Relaxed structures from a DFT study of the reaction O-H* + InCp → O-In* + CpH (first ligand exchange) on hydroxylated monoclinic HfO2(-111), with 2.3 terminal OH and 2.3 bridging OH per nm²

They can include metastable forms, forms that only their symmetry keeps from distorting, and reference structures, such as a clean host or a free molecule. Many lattices were held, and may come from another functional. Learned potentials proposed many of the starting structures, and made any amorphous part.

A slab (5 C, 17 H, 36 Hf, 1 In and 78 O atoms), relaxed in r2SCAN+rVV10 with the first 45 atoms held:
137
Lattice="11.8704 0 0 -4.9449 11.0328 0 0 0 27.5" pbc="T T F"
H 5.751 0.775 6.004
H 0.148 4.439 6
H 6.411 8.122 6.001
O 6.536 0.742 6.556
O 0.933 4.409 6.553
O 7.196 8.091 6.554
H 7.313 2.317 6.789
H 1.708 5.995 6.787
H -3.897 9.674 6.787
O 7.827 3.063 7.194
O 2.221 6.74 7.193
O -3.384 10.418 7.194
O 10.59 0.437 7.717
O 4.985 4.115 7.717
O -0.62 7.793 7.717
O 4.18 0.523 7.891
O -1.425 4.201 7.891
O 4.84 7.878 7.891
O 1.743 1.992 8.309
Hf 9.5 2.307 8.263
O 8.008 5.67 8.308
Hf 3.895 5.984 8.263
O 2.403 9.348 8.307
Hf -1.71 9.662 8.263
Hf 6.26 0.164 8.485
O 8.253 0.694 8.528
Hf 3.756 2.563 8.468
Hf 0.655 3.841 8.484
O 2.648 4.372 8.528
Hf -1.849 6.241 8.467
Hf 6.92 7.519 8.484
O -2.957 8.05 8.527
Hf 4.416 9.918 8.467
Hf 0.508 0.409 8.787
Hf 6.774 4.087 8.787
Hf 1.168 7.764 8.787
O 5.817 2.116 9.188
O 0.213 5.793 9.187
O 6.478 9.47 9.187
O -0.556 2.245 9.378
O 5.71 5.923 9.378
O 0.104 9.6 9.378
O 8.502 3.201 9.728
O 2.897 6.879 9.728
O -2.708 10.556 9.728
O 3.707 2.782 10.425
O -1.911 6.452 10.434
O 4.374 10.137 10.44
O 6.622 0.139 10.795
O 1.003 3.841 10.767
O 7.285 7.528 10.795
O 0.202 0.291 10.945
O 6.472 3.979 10.937
O 0.865 7.66 10.945
Hf 5.5 1.972 11.282
Hf -0.111 5.659 11.28
Hf 6.156 9.336 11.292
Hf -0.275 2.287 11.529
Hf 6.002 5.969 11.539
O 4.223 0.412 11.552
O -1.392 4.088 11.588
O 4.881 7.771 11.56
Hf 0.377 9.638 11.593
O 9.627 1.667 11.711
O 4.038 5.369 11.704
O -1.601 9.037 11.688
Hf -2.689 10.869 11.735
Hf 8.505 3.495 11.763
Hf 2.91 7.181 11.765
Hf 8.355 0.103 11.995
Hf 2.756 3.812 11.957
Hf -2.852 7.464 12.005
O 1.764 1.828 12.308
O 8.016 5.472 12.353
O 2.423 9.147 12.374
O 7.226 1.946 12.51
O 1.633 5.637 12.493
O -3.971 9.319 12.572
O 4.547 2.984 12.817
O -1.078 6.645 12.828
O 5.196 10.264 12.88
O -0.271 2.584 13.549
O 6.023 6.363 13.568
O 0.372 9.928 13.616
O -2.34 10.955 13.832
O 8.778 3.519 13.933
O 3.232 7.195 13.944
O 2.453 3.693 14.049
O -3.213 7.325 14.11
O 3.088 11.025 14.088
Hf 1.481 1.728 14.451
Hf 7.729 5.414 14.536
Hf 2.098 9.049 14.512
O 0.025 5.037 14.74
Hf -3.51 9.388 14.739
O 0.242 0.154 14.82
O 5.559 1.378 14.803
Hf 7.568 1.909 14.797
Hf 4.481 3.18 14.772
Hf 2.011 5.617 14.806
Hf -1.097 6.831 14.785
Hf 5.174 10.592 14.824
Hf -1.264 3.462 15.028
O 6.493 3.764 15.027
O 0.919 7.427 15.005
Hf 5.082 7.182 15.103
O -1.494 8.796 15.159
O 6.408 8.831 15.157
Hf -0.712 10.813 15.187
O 9.67 1.559 15.411
O 4.101 5.248 15.461
O 3.938 9.044 15.529
O 3.235 1.745 15.564
O -2.331 5.303 15.583
O 0.42 2.689 16.086
O 6.639 6.25 16.096
O 1.058 10.054 16.136
O -2.595 10.408 16.442
H 0.94 3.442 16.48
H 1.566 10.803 16.535
O 1.729 4.986 16.731
H 1.92 0.138 16.847
O 7.324 1.397 16.756
H 2.538 4.906 17.246
H 8.138 1.342 17.264
In 5.846 4.656 17.41
H 6.75 8.204 17.748
H 4.043 8.443 17.695
C 4.701 7.928 18.385
C 6.122 8.321 18.645
H 6.213 9.378 18.933
C 4.373 6.908 19.213
H 3.401 6.431 19.278
C 6.548 7.396 19.734
C 5.522 6.576 20.05
H 7.537 7.393 20.173
H 5.532 5.795 20.8

A slab (5 C, 17 H, 36 Hf, 1 In and 78 O atoms), relaxed in r2SCAN+rVV10 with the first 45 atoms held:
137
Lattice="11.8704 0 0 -4.9449 11.0328 0 0 0 27.5" pbc="T T F"
H 5.751 0.775 6.004
H 0.148 4.439 6
H 6.411 8.122 6.001
O 6.536 0.742 6.556
O 0.933 4.409 6.553
O 7.196 8.091 6.554
H 7.313 2.317 6.789
H 1.708 5.995 6.787
H -3.897 9.674 6.787
O 7.827 3.063 7.194
O 2.221 6.74 7.193
O -3.384 10.418 7.194
O 10.59 0.437 7.717
O 4.985 4.115 7.717
O -0.62 7.793 7.717
O 4.18 0.523 7.891
O -1.425 4.201 7.891
O 4.84 7.878 7.891
O 1.743 1.992 8.309
Hf 9.5 2.307 8.263
O 8.008 5.67 8.308
Hf 3.895 5.984 8.263
O 2.403 9.348 8.307
Hf -1.71 9.662 8.263
Hf 6.26 0.164 8.485
O 8.253 0.694 8.528
Hf 3.756 2.563 8.468
Hf 0.655 3.841 8.484
O 2.648 4.372 8.528
Hf -1.849 6.241 8.467
Hf 6.92 7.519 8.484
O -2.957 8.05 8.527
Hf 4.416 9.918 8.467
Hf 0.508 0.409 8.787
Hf 6.774 4.087 8.787
Hf 1.168 7.764 8.787
O 5.817 2.116 9.188
O 0.213 5.793 9.187
O 6.478 9.47 9.187
O -0.556 2.245 9.378
O 5.71 5.923 9.378
O 0.104 9.6 9.378
O 8.502 3.201 9.728
O 2.897 6.879 9.728
O -2.708 10.556 9.728
O 3.708 2.788 10.426
O -1.911 6.451 10.433
O 4.371 10.125 10.441
O 6.62 0.14 10.793
O 1.007 3.841 10.771
O 7.28 7.525 10.805
O 0.203 0.29 10.946
O 6.47 3.983 10.941
O 0.864 7.66 10.944
Hf 5.497 1.978 11.286
Hf -0.11 5.657 11.279
Hf 6.156 9.336 11.293
O 4.221 0.414 11.549
Hf -0.27 2.287 11.53
O -1.388 4.086 11.586
Hf 5.994 5.972 11.572
O 4.882 7.77 11.584
Hf 0.375 9.642 11.587
O 9.63 1.662 11.696
Hf 8.51 3.48 11.747
O 4.036 5.371 11.713
O -1.603 9.039 11.683
Hf -2.689 10.872 11.734
Hf 2.906 7.182 11.761
Hf 8.353 0.104 11.992
Hf 2.759 3.809 11.966
Hf -2.85 7.472 12.001
O 1.768 1.829 12.308
O 8.023 5.464 12.342
O 2.416 9.15 12.369
O 7.23 1.945 12.5
O 1.636 5.641 12.494
O -3.972 9.319 12.573
O 4.538 2.976 12.826
O -1.077 6.654 12.82
O 5.199 10.268 12.88
O -0.269 2.566 13.55
O 6.019 6.342 13.626
O 0.362 9.937 13.612
O -2.34 10.952 13.83
O 8.814 3.509 13.907
O 3.228 7.209 13.948
O 8.026 0.002 14.077
O 2.451 3.69 14.058
O -3.218 7.312 14.106
Hf 1.491 1.723 14.452
Hf 7.767 5.346 14.461
Hf 2.082 9.064 14.502
O 0.014 5.03 14.697
Hf -3.515 9.382 14.734
O 0.243 0.141 14.814
O 5.561 1.38 14.814
Hf 7.559 1.911 14.799
Hf 4.496 3.195 14.791
Hf 2 5.614 14.802
Hf -1.099 6.829 14.775
Hf 5.175 10.603 14.822
O 6.505 3.772 14.917
Hf -1.25 3.454 15.029
O 0.913 7.429 14.995
Hf 5 7.204 15.143
O -1.502 8.791 15.156
O 6.413 8.8 15.202
Hf -0.719 10.819 15.19
O 9.671 1.555 15.408
O 4.091 5.275 15.432
O 3.931 9.063 15.491
O 3.239 1.739 15.56
O -2.336 5.298 15.574
O 0.426 2.68 16.082
O 6.707 6.185 16.143
O 1.054 10.051 16.131
O -2.6 10.403 16.436
H 0.944 3.434 16.485
H 1.566 10.798 16.534
O 7.326 1.37 16.745
O 1.651 4.983 16.701
H 7.169 6.739 16.78
H 1.913 0.125 16.854
H 8.138 1.315 17.259
H 2.329 5.12 17.374
H 5.248 8.469 17.417
H 2.67 7.685 17.482
In 5.221 4.624 17.724
C 4.844 7.637 17.984
C 3.48 7.279 18.077
C 5.545 6.962 19.025
C 3.335 6.371 19.146
H 6.587 7.101 19.288
H 2.405 5.937 19.489
C 4.602 6.204 19.756
H 4.812 5.609 20.636

A slab (5 C, 17 H, 36 Hf, 1 In and 78 O atoms), relaxed in r2SCAN+rVV10 with the first 45 atoms held:
137
Lattice="11.8704 0 0 -4.9449 11.0328 0 0 0 27.5" pbc="T T F"
H 5.751 0.775 6.004
H 0.148 4.439 6
H 6.411 8.122 6.001
O 6.536 0.742 6.556
O 0.933 4.409 6.553
O 7.196 8.091 6.554
H 7.313 2.317 6.789
H 1.708 5.995 6.787
H -3.897 9.674 6.787
O 7.827 3.063 7.194
O 2.221 6.74 7.193
O -3.384 10.418 7.194
O 10.59 0.437 7.717
O 4.985 4.115 7.717
O -0.62 7.793 7.717
O 4.18 0.523 7.891
O -1.425 4.201 7.891
O 4.84 7.878 7.891
O 1.743 1.992 8.309
Hf 9.5 2.307 8.263
O 8.008 5.67 8.308
Hf 3.895 5.984 8.263
O 2.403 9.348 8.307
Hf -1.71 9.662 8.263
Hf 6.26 0.164 8.485
O 8.253 0.694 8.528
Hf 3.756 2.563 8.468
Hf 0.655 3.841 8.484
O 2.648 4.372 8.528
Hf -1.849 6.241 8.467
Hf 6.92 7.519 8.484
O -2.957 8.05 8.527
Hf 4.416 9.918 8.467
Hf 0.508 0.409 8.787
Hf 6.774 4.087 8.787
Hf 1.168 7.764 8.787
O 5.817 2.116 9.188
O 0.213 5.793 9.187
O 6.478 9.47 9.187
O -0.556 2.245 9.378
O 5.71 5.923 9.378
O 0.104 9.6 9.378
O 8.502 3.201 9.728
O 2.897 6.879 9.728
O -2.708 10.556 9.728
O 3.705 2.786 10.425
O -1.911 6.452 10.435
O 4.369 10.119 10.439
O 6.619 0.138 10.79
O 1.006 3.842 10.771
O 7.279 7.521 10.809
O 0.202 0.29 10.944
O 6.471 3.986 10.943
O 0.864 7.658 10.945
Hf 5.496 1.976 11.283
Hf -0.11 5.657 11.28
Hf 6.158 9.335 11.291
O 4.221 0.412 11.547
Hf -0.272 2.287 11.529
O -1.389 4.087 11.584
Hf 5.993 5.973 11.588
O 4.884 7.769 11.595
Hf 0.376 9.64 11.586
O 9.628 1.666 11.693
Hf 8.507 3.484 11.747
O 4.035 5.37 11.716
O -1.6 9.036 11.684
Hf -2.689 10.87 11.732
Hf 2.908 7.179 11.763
Hf 8.353 0.106 11.984
Hf 2.757 3.806 11.965
Hf -2.849 7.47 12.004
O 1.764 1.826 12.307
O 8.022 5.466 12.351
O 2.417 9.145 12.369
O 7.23 1.947 12.495
O 1.635 5.641 12.499
O -3.968 9.318 12.567
O 4.533 2.97 12.818
O -1.079 6.643 12.827
O 5.202 10.284 12.864
O -0.271 2.572 13.551
O 6.019 6.33 13.647
O 0.362 9.937 13.61
O -2.344 10.948 13.829
O 8.812 3.516 13.906
O 3.234 7.204 13.963
O 8.026 0.004 14.065
O 2.444 3.684 14.056
O -3.219 7.309 14.112
Hf 1.485 1.718 14.451
Hf 7.76 5.353 14.468
Hf 2.077 9.064 14.501
O 0.02 5.032 14.736
Hf -3.515 9.379 14.731
O 0.242 0.138 14.83
O 5.56 1.376 14.81
Hf 7.56 1.909 14.789
Hf 4.485 3.181 14.784
Hf 2.006 5.61 14.805
Hf -1.099 6.827 14.783
Hf 5.173 10.603 14.805
O 6.506 3.769 14.903
Hf -1.255 3.454 15.034
O 0.915 7.427 14.991
O 6.405 8.785 15.121
Hf 4.994 7.221 15.175
O -1.499 8.79 15.151
Hf -0.721 10.815 15.19
O 9.672 1.558 15.399
O 4.095 5.244 15.434
O 3.928 9.082 15.481
O 3.231 1.73 15.557
O -2.341 5.295 15.579
O 0.426 2.68 16.088
O 1.053 10.052 16.13
O 6.652 6.143 16.207
O -2.602 10.393 16.436
H 0.945 3.428 16.489
H 1.567 10.8 16.529
O 7.338 1.365 16.735
O 1.702 5.011 16.729
H 1.908 0.113 16.854
H 7.02 6.719 16.901
H 8.153 1.306 17.243
H 2.47 5.017 17.307
In 5.454 4.449 17.513
H 3.329 7.839 17.494
H 5.66 9.194 17.512
C 4.269 7.497 17.914
C 5.462 8.255 18.005
C 4.401 6.4 18.814
C 6.343 7.608 18.888
H 3.583 5.773 19.157
H 7.332 7.95 19.165
C 5.685 6.477 19.41
H 6.069 5.814 20.176

A slab (5 C, 17 H, 36 Hf, 1 In and 78 O atoms), relaxed in r2SCAN+rVV10 with the first 45 atoms held:
137
Lattice="11.8704 0 0 -4.9449 11.0328 0 0 0 27.5" pbc="T T F"
H 5.751 0.775 6.004
H 0.148 4.439 6
H 6.411 8.122 6.001
O 6.536 0.742 6.556
O 0.933 4.409 6.553
O 7.196 8.091 6.554
H 7.313 2.317 6.789
H 1.708 5.995 6.787
H -3.897 9.674 6.787
O 7.827 3.063 7.194
O 2.221 6.74 7.193
O -3.384 10.418 7.194
O 10.59 0.437 7.717
O 4.985 4.115 7.717
O -0.62 7.793 7.717
O 4.18 0.523 7.891
O -1.425 4.201 7.891
O 4.84 7.878 7.891
O 1.743 1.992 8.309
Hf 9.5 2.307 8.263
O 8.008 5.67 8.308
Hf 3.895 5.984 8.263
O 2.403 9.348 8.307
Hf -1.71 9.662 8.263
Hf 6.26 0.164 8.485
O 8.253 0.694 8.528
Hf 3.756 2.563 8.468
Hf 0.655 3.841 8.484
O 2.648 4.372 8.528
Hf -1.849 6.241 8.467
Hf 6.92 7.519 8.484
O -2.957 8.05 8.527
Hf 4.416 9.918 8.467
Hf 0.508 0.409 8.787
Hf 6.774 4.087 8.787
Hf 1.168 7.764 8.787
O 5.817 2.115 9.188
O 0.213 5.793 9.187
O 6.478 9.47 9.187
O -0.555 2.245 9.378
O 5.71 5.923 9.378
O 0.105 9.6 9.378
O 8.502 3.201 9.728
O 2.897 6.879 9.728
O -2.708 10.556 9.728
O 3.701 2.761 10.431
O -1.909 6.441 10.432
O 4.363 10.124 10.44
O 6.613 0.15 10.793
O 1.004 3.827 10.776
O 7.271 7.511 10.787
O 0.208 0.296 10.939
O 6.471 3.973 10.936
O 0.863 7.659 10.941
Hf 5.497 1.976 11.291
Hf -0.112 5.655 11.287
Hf 6.145 9.34 11.298
Hf -0.271 2.277 11.539
Hf 5.995 5.956 11.54
O 4.223 0.414 11.61
O -1.382 4.087 11.612
O 4.886 7.77 11.618
Hf 0.387 9.641 11.583
O 9.624 1.678 11.676
O 4.02 5.366 11.668
Hf 2.901 7.179 11.749
O -1.593 9.037 11.686
Hf -2.688 10.857 11.748
Hf 8.51 3.486 11.752
Hf 8.361 0.113 11.998
Hf 2.756 3.803 11.966
Hf -2.85 7.462 11.974
O 1.769 1.8 12.34
O 8.03 5.465 12.343
O 2.426 9.157 12.349
O 7.233 1.945 12.515
O 1.628 5.634 12.488
O -3.969 9.311 12.517
O 4.555 3.013 12.829
O -1.066 6.672 12.831
O 5.216 10.353 12.863
O -0.282 2.529 13.569
O 5.989 6.214 13.574
O 0.365 9.899 13.614
O 8.795 3.524 13.916
O 3.191 7.195 13.905
O -2.4 10.904 13.937
O 2.42 3.684 14.046
O -3.207 7.309 14.07
O 3.088 11.012 14.092
Hf 1.473 1.706 14.485
Hf 7.736 5.35 14.495
Hf 2.096 9.037 14.496
O -0.011 5.051 14.725
Hf -3.581 9.282 14.719
O 5.579 1.395 14.798
Hf 7.577 1.919 14.814
Hf 4.495 3.239 14.786
Hf 1.981 5.605 14.787
Hf -1.115 6.871 14.793
O 6.276 8.759 14.796
Hf 5.129 10.562 14.844
O 0.265 0.096 15.04
Hf -1.269 3.464 15.029
O 6.511 3.772 15.005
Hf 4.994 7.157 15.022
O 0.894 7.429 15.002
Hf -0.638 10.851 15.174
O -1.565 8.869 15.305
O 9.659 1.576 15.391
O 4.054 5.264 15.402
O 3.246 1.754 15.509
O 3.915 8.996 15.548
O -2.348 5.331 15.569
O 0.408 2.702 16.101
O 6.676 6.381 16.101
O 1.135 10.037 16.082
H 0.928 3.468 16.483
H 7.197 7.088 16.53
H 1.65 10.77 16.512
O 7.33 1.313 16.744
O 1.702 4.964 16.708
O -3.817 8.895 16.77
H 2.498 4.928 17.247
H 8.128 1.261 17.278
H -2.977 8.876 17.269
H 4.66 0.567 17.404
C 3.772 0.001 17.706
In 6.849 10.611 17.678
H 2.373 1.716 18.006
C 2.642 0.69 18.226
H -0.325 9.031 18.219
C -1.1 9.769 18.377
C -2.178 9.665 19.241
C -2.931 10.883 19.168
H 1.286 0.177 19.905
H -2.409 8.82 19.878

A slab (5 C, 17 H, 36 Hf, 1 In and 78 O atoms), relaxed in r2SCAN+rVV10 with the first 45 atoms held:
137
Lattice="11.8704 0 0 -4.9449 11.0328 0 0 0 27.5" pbc="T T F"
H 5.751 0.775 6.004
H 0.148 4.439 6
H 6.411 8.122 6.001
O 6.536 0.742 6.556
O 0.933 4.409 6.553
O 7.196 8.091 6.554
H 7.313 2.317 6.789
H 1.708 5.995 6.787
H -3.897 9.674 6.787
O 7.827 3.063 7.194
O 2.221 6.74 7.193
O -3.384 10.418 7.194
O 10.59 0.437 7.717
O 4.985 4.115 7.717
O -0.62 7.793 7.717
O 4.18 0.523 7.891
O -1.425 4.201 7.891
O 4.84 7.878 7.891
O 1.743 1.992 8.309
Hf 9.5 2.307 8.263
O 8.008 5.67 8.308
Hf 3.895 5.984 8.263
O 2.403 9.348 8.307
Hf -1.71 9.662 8.263
Hf 6.26 0.164 8.485
O 8.253 0.694 8.528
Hf 3.756 2.563 8.468
Hf 0.655 3.841 8.484
O 2.648 4.372 8.528
Hf -1.849 6.241 8.467
Hf 6.92 7.519 8.484
O -2.957 8.05 8.527
Hf 4.416 9.918 8.467
Hf 0.508 0.409 8.787
Hf 6.774 4.087 8.787
Hf 1.168 7.764 8.787
O 5.817 2.115 9.188
O 0.213 5.793 9.187
O 6.478 9.47 9.187
O -0.555 2.245 9.378
O 5.71 5.923 9.378
O 0.105 9.6 9.378
O 8.502 3.201 9.728
O 2.897 6.879 9.728
O -2.708 10.556 9.728
O 3.704 2.769 10.433
O -1.906 6.448 10.432
O 4.362 10.125 10.439
O 6.615 0.149 10.79
O 1.007 3.831 10.776
O 7.271 7.511 10.787
O 0.206 0.297 10.939
O 6.471 3.974 10.937
O 0.865 7.658 10.939
Hf 5.497 1.978 11.293
Hf -0.113 5.656 11.289
Hf 6.146 9.339 11.296
Hf -0.269 2.281 11.535
Hf 5.997 5.957 11.542
O 4.224 0.415 11.599
O -1.384 4.09 11.601
O 4.885 7.769 11.614
Hf 0.389 9.64 11.564
O 9.627 1.677 11.682
O 4.022 5.365 11.675
O -1.589 9.04 11.686
Hf -2.691 10.858 11.747
Hf 8.511 3.487 11.75
Hf 2.902 7.178 11.751
Hf 8.361 0.114 11.999
Hf 2.758 3.802 11.973
Hf -2.85 7.468 11.98
O 1.771 1.804 12.335
O 8.032 5.468 12.343
O 2.423 9.155 12.356
O 7.236 1.945 12.51
O 1.63 5.632 12.493
O -3.972 9.31 12.512
O 4.552 3.007 12.837
O -1.068 6.676 12.835
O 5.205 10.339 12.864
O -0.271 2.562 13.558
O 5.993 6.222 13.577
O 0.379 9.92 13.596
O 8.8 3.526 13.914
O 3.197 7.199 13.91
O -2.385 10.906 13.917
O 2.432 3.677 14.062
O -3.205 7.32 14.079
O 3.092 11.016 14.095
Hf 1.471 1.705 14.479
Hf 7.741 5.349 14.49
Hf 2.112 9.045 14.505
O -0.007 5.07 14.727
Hf -3.592 9.301 14.73
O 5.589 1.401 14.774
Hf 7.591 1.923 14.815
Hf 4.496 3.226 14.8
Hf 1.984 5.611 14.791
Hf -1.116 6.883 14.798
O 6.278 8.751 14.811
Hf 5.159 10.568 14.838
O 0.249 0.111 14.921
Hf -1.258 3.476 15.024
O 6.51 3.772 14.995
Hf 4.996 7.153 15.029
O 0.899 7.446 14.989
Hf -0.609 10.845 15.109
O -1.557 8.886 15.306
O 9.676 1.578 15.389
O 4.061 5.261 15.403
O 3.251 1.708 15.551
O -2.346 5.333 15.565
O 3.915 8.998 15.551
O 0.427 2.727 16.075
O 6.679 6.357 16.108
O 1.099 10.06 16.098
H 0.944 3.483 16.475
H 1.611 10.801 16.522
H 7.224 7.001 16.588
O 7.337 1.322 16.737
O 1.699 4.998 16.713
O -3.763 9.052 16.786
H 7.223 9.2 17.185
H 8.113 1.278 17.306
H 2.482 4.962 17.27
H 11.019 1.266 17.56
H 4.789 9.919 17.687
In -2.524 10.553 17.941
C 11.269 0.43 18.197
C 5.686 10.209 18.23
C 0.442 0.415 19.152
C 6.33 9.404 19.205
H 0.962 1.295 19.516
H 6.059 8.39 19.472
C -4.511 10.155 19.785
H -3.906 9.858 20.634

A slab (5 C, 17 H, 36 Hf, 1 In and 78 O atoms), relaxed in r2SCAN+rVV10 with the first 45 atoms held:
137
Lattice="11.8704 0 0 -4.9449 11.0328 0 0 0 27.5" pbc="T T F"
H 5.751 0.775 6.004
H 0.148 4.439 6
H 6.411 8.122 6.001
O 6.536 0.742 6.556
O 0.933 4.409 6.553
O 7.196 8.091 6.554
H 7.313 2.317 6.789
H 1.708 5.995 6.787
H -3.897 9.674 6.787
O 7.827 3.063 7.194
O 2.221 6.74 7.193
O -3.384 10.418 7.194
O 10.59 0.437 7.717
O 4.985 4.115 7.717
O -0.62 7.793 7.717
O 4.18 0.523 7.891
O -1.425 4.201 7.891
O 4.84 7.878 7.891
O 1.743 1.992 8.309
Hf 9.5 2.307 8.263
O 8.008 5.67 8.308
Hf 3.895 5.984 8.263
O 2.403 9.348 8.307
Hf -1.71 9.662 8.263
Hf 6.26 0.164 8.485
O 8.253 0.694 8.528
Hf 3.756 2.563 8.468
Hf 0.655 3.841 8.484
O 2.648 4.372 8.528
Hf -1.849 6.241 8.467
Hf 6.92 7.519 8.484
O -2.957 8.05 8.527
Hf 4.416 9.918 8.467
Hf 0.508 0.409 8.787
Hf 6.774 4.087 8.787
Hf 1.168 7.764 8.787
O 5.817 2.115 9.188
O 0.213 5.793 9.187
O 6.478 9.47 9.187
O -0.555 2.245 9.378
O 5.71 5.923 9.378
O 0.105 9.6 9.378
O 8.502 3.201 9.728
O 2.897 6.879 9.728
O -2.708 10.556 9.728
O 3.699 2.756 10.433
O -1.908 6.45 10.435
O 4.361 10.12 10.434
O 6.607 0.152 10.785
O 1.004 3.824 10.78
O 7.275 7.505 10.787
O 0.206 0.296 10.936
O 6.476 3.976 10.938
O 0.864 7.659 10.94
Hf 5.493 1.975 11.29
Hf -0.117 5.659 11.291
Hf 6.155 9.334 11.295
Hf -0.271 2.276 11.536
Hf 5.999 5.956 11.54
O 4.223 0.413 11.624
O -1.382 4.089 11.61
O 4.889 7.769 11.619
Hf 0.386 9.641 11.579
O 9.62 1.685 11.665
O 4.019 5.362 11.662
Hf 2.905 7.174 11.741
O -1.584 9.035 11.687
Hf 8.51 3.494 11.754
Hf -2.695 10.842 11.756
Hf 8.359 0.123 11.976
Hf 2.755 3.801 11.967
Hf -2.849 7.47 11.994
O 2.428 9.158 12.336
O 1.768 1.786 12.35
O 8.038 5.475 12.358
O 7.23 1.945 12.513
O 1.631 5.636 12.486
O -3.967 9.306 12.508
O 4.558 3.015 12.829
O -1.064 6.671 12.842
O 5.209 10.375 12.832
O -0.291 2.53 13.566
O 5.983 6.187 13.572
O 0.376 9.906 13.62
O 8.794 3.511 13.916
O 3.201 7.203 13.901
O 2.414 3.68 14.042
O -2.397 10.867 13.964
O -3.167 7.336 14.101
O 3.09 11.007 14.076
Hf 1.456 1.689 14.484
Hf 7.727 5.349 14.509
Hf 2.135 9.033 14.464
O -0.015 5.06 14.728
O 6.254 8.741 14.678
O 5.589 1.39 14.794
Hf 7.587 1.911 14.808
Hf 4.492 3.243 14.783
Hf 1.984 5.604 14.776
Hf -1.121 6.85 14.815
Hf -3.627 9.279 14.822
Hf 5.154 10.559 14.797
O 0.236 0.091 14.997
Hf -1.27 3.457 15.034
O 6.515 3.76 15.018
Hf 5.008 7.152 15.021
O 0.905 7.443 14.963
Hf -0.63 10.873 15.144
O 9.658 1.564 15.405
O 4.051 5.253 15.386
O 3.243 1.745 15.494
O -1.522 8.903 15.457
O -2.352 5.307 15.565
O 3.936 9.007 15.557
O 0.419 2.712 16.083
O 6.674 6.39 16.084
O 1.143 9.969 16.106
H 0.936 3.468 16.478
H 7.187 7.137 16.504
H 1.64 10.722 16.536
O 7.324 1.255 16.732
O 1.702 5.008 16.704
O 7.875 8.681 16.717
H 2.494 4.95 17.248
H 4.625 1.093 17.321
H 8.128 1.238 17.26
H 1.944 0.61 17.371
H -3.355 8.871 17.415
In -0.247 8.312 17.606
C 4.11 0.273 17.816
C 2.71 0.106 17.947
C -0.213 10.549 18.86
C -2.475 10.26 19.018
H 0.838 10.597 19.122
H -3.449 9.938 19.366
C -1.238 9.929 19.607
H -1.097 9.303 20.48

A slab (5 C, 17 H, 36 Hf, 1 In and 78 O atoms), relaxed in r2SCAN+rVV10 with the first 45 atoms held:
137
Lattice="11.8704 0 0 -4.9449 11.0328 0 0 0 27.5" pbc="T T F"
H 5.751 0.775 6.004
H 0.148 4.439 6
H 6.411 8.122 6.001
O 6.536 0.742 6.556
O 0.933 4.409 6.553
O 7.196 8.091 6.554
H 7.313 2.317 6.789
H 1.708 5.995 6.787
H -3.897 9.674 6.787
O 7.827 3.063 7.194
O 2.221 6.74 7.193
O -3.384 10.418 7.194
O 10.59 0.437 7.717
O 4.985 4.115 7.717
O -0.62 7.793 7.717
O 4.18 0.523 7.891
O -1.425 4.201 7.891
O 4.84 7.878 7.891
O 1.743 1.992 8.309
Hf 9.5 2.307 8.263
O 8.008 5.67 8.308
Hf 3.895 5.984 8.263
O 2.403 9.348 8.307
Hf -1.71 9.662 8.263
Hf 6.26 0.164 8.485
O 8.253 0.694 8.528
Hf 3.756 2.563 8.468
Hf 0.655 3.841 8.484
O 2.648 4.372 8.528
Hf -1.849 6.241 8.467
Hf 6.92 7.519 8.484
O -2.957 8.05 8.527
Hf 4.416 9.918 8.467
Hf 0.508 0.409 8.787
Hf 6.774 4.087 8.787
Hf 1.168 7.764 8.787
O 5.817 2.116 9.188
O 0.213 5.793 9.187
O 6.478 9.47 9.187
O -0.556 2.245 9.378
O 5.71 5.923 9.378
O 0.104 9.6 9.378
O 8.502 3.201 9.728
O 2.897 6.879 9.728
O -2.708 10.556 9.728
O 3.699 2.763 10.435
O -1.908 6.442 10.433
O 4.358 10.119 10.436
O 6.61 0.151 10.787
O 1.006 3.826 10.782
O 7.27 7.506 10.783
O 0.206 0.296 10.937
O 6.471 3.974 10.936
O 0.865 7.658 10.939
Hf 5.492 1.977 11.292
Hf -0.114 5.657 11.29
Hf 6.152 9.334 11.292
Hf -0.27 2.276 11.537
Hf 5.995 5.955 11.541
O 4.223 0.413 11.615
O -1.382 4.09 11.614
O 4.886 7.769 11.621
Hf 0.386 9.639 11.571
O 9.621 1.683 11.672
O 4.017 5.362 11.672
Hf 2.903 7.177 11.749
O -1.587 9.036 11.682
Hf 8.51 3.493 11.751
Hf -2.694 10.847 11.756
Hf 8.357 0.118 11.985
Hf 2.755 3.798 11.979
Hf -2.852 7.468 11.981
O 1.768 1.791 12.35
O 8.031 5.471 12.349
O 2.422 9.156 12.353
O 7.232 1.948 12.511
O 1.629 5.634 12.495
O -3.973 9.304 12.508
O 4.557 3.009 12.839
O -1.059 6.683 12.834
O 5.212 10.366 12.837
O -0.283 2.532 13.565
O 5.981 6.198 13.573
O 0.37 9.91 13.609
O 8.797 3.525 13.918
O 3.192 7.202 13.913
O -2.402 10.871 13.938
O 2.418 3.676 14.06
O -3.188 7.323 14.073
O 3.092 11.015 14.081
Hf 1.46 1.68 14.493
Hf 7.73 5.359 14.507
Hf 2.118 9.041 14.501
O -0.012 5.067 14.73
O 6.256 8.745 14.731
O 5.601 1.397 14.805
Hf 7.591 1.927 14.802
Hf 4.493 3.227 14.799
Hf 1.98 5.607 14.786
Hf -1.116 6.885 14.797
Hf -3.615 9.276 14.783
Hf 5.155 10.561 14.8
O 0.244 0.084 15.013
Hf -1.262 3.47 15.024
O 6.513 3.77 15.014
Hf 5.001 7.148 15.027
O 0.898 7.444 15
Hf -0.618 10.85 15.127
O 9.675 1.568 15.395
O 4.049 5.252 15.408
O -1.553 8.89 15.389
O 3.254 1.707 15.486
O -2.344 5.337 15.571
O 3.927 9.015 15.563
O 0.412 2.719 16.086
O 6.674 6.391 16.09
O 1.131 10.048 16.095
H 0.939 3.479 16.463
H 7.195 7.152 16.476
H 1.663 10.785 16.489
O 1.701 4.989 16.719
O 7.969 8.645 16.718
O 7.396 1.325 16.75
H 8.251 1.27 17.187
H 2.523 4.922 17.214
H -3.075 8.532 17.198
H -0.915 9.845 17.673
H -3.473 10.72 17.885
C -1.234 10.864 17.866
C 2.365 0.276 18.053
H 5.657 0.935 18.105
C 4.576 0.925 18.175
C 2.408 1.627 18.449
C 3.766 2.027 18.523
H 1.546 2.26 18.616
H 4.128 3.016 18.778
In 3.454 0.24 20.444
